Calculated properties

| formula | space group | system | theory | remark | WF [eV] |
|---|---|---|---|---|---|
| ZrAuInTe3 | Cmcm, #63 | (010) facet, d_slab = 14.9 Å | r2SCAN | - | 4.11 |
| HfVGe | P4/nmm | (100) surface, 14.6 Å film | vdW-DF3-opt1 | - | 4.33 |
| HfPo | P63/mmc, #194 | (11-20) facet, d_slab = 9.3 Å | PBEsol | - | 3.68 |
| AlCuW | P3112, #151 | (0001) facet, d_slab = 4.2 Å | r2SCAN+SOC | - | 4.60 |
| Au4Si | - | (110) slab, slab thickness of about 8 Å | MS-PBEl | - | 4.43 |
| CoPS | Pmn21 | (010) surface, 17.5 Å film | r2SCAN+rVV10 | - | 5.21 |
| NbTa7 | I4/mmm, #139 | (100) facet, d_slab = 11.6 Å | PBEsol | - | 4.82 |
| AlCu3Ni4 | I4/mmm, #139 | (100) facet, d_slab = 9.0 Å | HSE12s | - | 4.60 |
| InAg2Zr | Fm-3m, #225 | (110) facet, d_slab = 9.5 Å | r2SCAN | - | 4.49 |
| YNiIn2 | Cmcm | (001) surface, 10.9 Å film | r2SCAN | - | 4.16 |
| Ir2FeTi3 | P4/mmm, #123 | (101) facet, d_slab = 11.2 Å | HSE06 | - | 3.40 |
| CoV7 | I4/mmm, #139 | (100) facet, d_slab = 10.3 Å | HSE06 | - | 4.82 |
| Ag2Au2La | I4/mmm, #139 | (100) facet, d_slab = 8.0 Å | PBEsol | - | 3.66 |
| LaPdMnGe2 | I-4m2 | (100) surface, 8.5 Å film | PBEsol | - | 3.87 |
| Ga3RhY2 | P63/mmc, #194 | (10-10) facet, d_slab = 14.2 Å | vdW-DF-C09 | - | 2.69 |
| ErAu2In | Fm-3m | (110) surface, 4.9 Å film | EV93 | - | 3.00 |
| AuAl2 | - | (311) film, about 13 Å thick, with In for the outermost Al | PBEsol | - | 4.50 |
| VGe | P213, #198 | (001) facet, d_slab = 7.2 Å | WC | - | 4.13 |
| In2NiCa | Cmcm, #63 | (001) facet, d_slab = 15.0 Å | r2SCAN | - | 4.15 |
| Al3Pt2 | P-3m1, #164 | (11-20) facet, d_slab = 6.3 Å | r2SCAN | - | 4.76 |
| FeCo4 | I4/m | (110) surface, 8.8 Å film | HSE06 | - | 4.04 |
| Co6FeMn5 | Cmmm, #65 | (010) facet, d_slab = 6.0 Å | r2SCAN | - | 4.42 |
| Mo4Ta5 | I4/mmm, #139 | (101) facet, d_slab = 12.1 Å | r2SCAN | - | 3.81 |
| Hf4SiP | P4/mcc, #124 | (101) facet, d_slab = 8.1 Å | BLYP | - | 2.77 |
| Ta2PtSe6 | - | nanosheet | r2SCAN+D3(BJ)-ATM | - | 5.10 |
| InLiF3 | - | (001) slab, approximately 13 Å thick, indexed in the ordered unit cell, with Ga on the outermost In sites | PBEsol | - | 5.46 |
| LaCaS2 | - | (110) slab, approximately 12 Å thick, {100} in cubic notation, with lead replacing the outermost calcium | MS0 | - | 1.94 |
| Sn2Au2LaBa | P-3m1, #164 | (11-20) facet, d_slab = 9.6 Å | N12 | - | 3.19 |
| Ru2CaGeAs | I4mm, #107 | (100) facet, d_slab = 6.3 Å | r2SCAN+rVV10 | - | 4.31 |
| PdSr2Ba6 | Fm-3m, #225 | (111) facet, d_slab = 14.4 Å | HISS | doubtful | 2.36 |
| In2Au2Sn | P-3m1 | (10-10) surface, 11.9 Å film | r2SCAN+SOC | - | 4.18 |
| ZnCs2Si | Cmcm, #63 | (010) facet, d_slab = 11.6 Å | PBEsol | - | 2.04 |